At the DD-PBE0 on HSE06 geometries level, the (Zn_Ga–W_In) defect complex in Ga1 In1 O4 Zn1 [P2/m, no. 10] (Ga and Zn ordered in rows, charge +1, spin 1/2, on the In site with 6 O at a mean 2.19 Å, about C1 symmetry, nucleus: W with 6 O at 1.87 to 2.07 Å, part of the defect and with the most spin) (remark: transition-metal guests' couplings missed their lab check; the orbital term is left out, and may be large; the isotropic part lacks core polarization) shows an anisotropic ¹⁸³W hyperfine coupling constant b (A∥ = a + 2b) of -34.5 MHz.

At the DD-PBE0 on HSE06 geometries level, the (W_Hf–S_O) defect complex in monoclinic HfO2 (charge 0, spin 1, on the O site with 3 Hf at a mean 2.08 Å, about C1 symmetry, nucleus: W with 6 O at 2.07 to 2.18 Å and 1 S at 2.28 Å, part of the defect and with the most spin) (remark: transition-metal guests' couplings missed their lab check; the orbital term is left out, and may be large; the isotropic part lacks core polarization) shows an anisotropic ¹⁸³W hyperfine coupling constant b (A∥ = a + 2b) of 10.1 MHz.